Calculated properties

With r²SCAN+rVV10, we obtain for the added Y atom (originally bonded to 6 F) carrying 3 hfac (the surface has 3 F fewer) on (010) surface of YF₃ with one extra YF₃ unit (surface area of 1.66 nm² per cell) a Bader charge of the Y atom of 2.36 e, a total Bader charge of the ligands of -2.39 e, an outward displacement of the Y atom of 0.04 Å, a length of the Y atom's shortest bond to the surface of 2.23 Å and a number of the Y atom's remaining bonds to the surface of 3.

Calculations on Y on Sb's site in stibnite Sb2S3 (Pnma) (on the 4c site with 5 S neighbours at a mean 2.70 Å) with r²SCAN+rVV10 yield a Bader charge of the Y atom (defect charge +2) of 2.02 e, a Bader charge of the Y atom (defect charge 0) of 2.03 e and a Bader charge of the Y atom (defect charge -2) of 2.00 e.